Computed values

Sc6Co4NiPd (I4/mmm) / PBEsol+SOC / density of states within about 0.4 eV of the Fermi level 0.593 states/eV per atom / largest spin moment on one atom 0.649 μB / largest orbital moment on one atom, in size 0.034 μB
antiperovskite SnY₃C / HISS / density of states within about 0.4 eV of the Fermi level 0.371 states/eV per atom
BaRh2GaAs (I4mm) / HSE06 / density of states within about 0.4 eV of the Fermi level 0.228 states/eV per atom
CoV (Pm-3m) / TPSS / density of states within about 0.4 eV of the Fermi level 0.970 states/eV per atom / spin polarisation near the Fermi level 64.18 % / largest spin moment on one atom 1.292 μB